First-principles data

substitutional N at the O site in low-density amorphous InGaZnO4 (ρ = 5.24 g/cm³), O site, original bond lengths 1.82 Å (Ga), 2.15 Å (In), 2.19 Å (In) | HSE (remark: a learned potential made the glass; not checked against measurements, and a related check on crystals missed; the RPA puts such levels lower in energy; one site in one model) | transition level (+/−) below E_c: 0.91 eV
F on O's site in amorphous Ga-Zn oxide (Ga:Zn = 5:1), at an O site originally bonded to Ga at 1.83 Å, Ga at 1.86 Å, Ga at 1.93 Å | HSE06 (relaxed in HSE06) (remark: a learned potential made the glass; not checked against measurements; one site in one model; the ion has left its site, so it's more like an interstitial near a neutral vacancy) | transition level (+/−) below E_c: -0.14 eV
oxygen vacancy in amorphous In–Ga–Zn–O (In:Ga:Zn = 1:3:2), number of atoms: 168, sample index: 7 | HSE (remark: a learned potential made the glass; not checked against measurements; the RPA puts such levels lower in energy) | E_CBM − ε(+2/0), each charge state in its own ground-state site: 0.49 eV
peroxo species hosting self-trapped holes (charge state +2) in the amorphous phase of In2O3, in a few-Å radius around an O site at the VB edge, original nearest neighbors In 2.09 Å, In 2.15 Å, In 2.25 Å | HSE06 (relaxed in HSE06) (remark: a learned potential made the glass; not checked against measurements, and a related check on crystals missed; one site in one model) | transition level (2+/0) below E_c: 1.04 eV | transition level (2+/0) above E_v: 1.18 eV
substitutional N on the O site in amorphous Ga-Zn-O (Ga:Zn = 1:5), O site originally coordinated by four Zn atoms at 1.89, 1.94, 1.96 and 2.19 Å | HSE06 (relaxed in HSE06) (remark: a learned potential made the glass; not checked against measurements, and a related check on crystals missed; the RPA puts such levels lower in energy; one site in one model) | transition level (+/−) below E_c: 0.88 eV
N_O defect in a-In-Ga-Zn-O with a cation ratio of In:Ga:Zn = 1:1:2, where the host O atom was bonded to Zn at 1.94 and 2.00 Å, to In at 2.12 Å and to Ga at 2.14 Å | HSE (remark: a learned potential made the glass; not checked against measurements, and a related check on crystals missed; the RPA puts such levels lower in energy; one site in one model) | transition level (+/−) below E_c: 1.33 eV
oxygen interstitial (O_i) in amorphous In-Ga oxide with In:Ga = 1:5, at a site where it rests at charge 0 as a peroxide ion, with O bonded to Ga at 1.94 Å, Ga at 1.95 Å, and O bonded to Ga at 1.94 Å | HSE (remark: a learned potential made the glass; not checked against measurements, and a related check on crystals missed; a single hole may be bound too weakly; one site in one model) | acceptor level (0/−) below E_c: 0.76 eV | acceptor level (0/−) above E_v: 2.03 eV
interstitial hydrogen in amorphous Ga2O3, number of atoms: 180, sample index: 1 | HISS (remark: a learned potential made the glass; not checked against measurements) | (+1/-1) transition level below the conduction band minimum (most stable site for each charge state, hydride only for charge -1): 0.12 eV | E_CBM − ε(+1/-1), each charge state in its own ground-state site: 0.19 eV
an O vacancy in amorphous In-Ga oxide (In:Ga = 3:1), 180-atom sample no. 4 | HSE06 (relaxed in HSE06) (remark: a learned potential made the glass; not checked against measurements; the RPA puts such levels lower in energy) | E_CBM − ε(+2/0), each charge state in its own ground-state site: -0.39 eV
N_O defect in a-In-Ga-Zn-O with a cation ratio of In:Ga:Zn = 3:1:2, at an O site originally bonded to Zn at 1.94 Å, Ga at 1.95 Å, Zn at 2.06 Å, In at 2.24 Å | HSE06 (relaxed in HSE06) (remark: a learned potential made the glass; not checked against measurements, and a related check on crystals missed; the RPA puts such levels lower in energy; one site in one model; may include the glass's own relaxation) | transition level (+/−) below E_c: 0.75 eV
an O vacancy in amorphous In-Ga oxide (In:Ga = 2:1), 180-atom sample no. 2 | HSE (remark: a learned potential made the glass; not checked against measurements; the RPA puts such levels lower in energy) | E_CBM − ε(+2/0), each charge state in its own ground-state site: -0.44 eV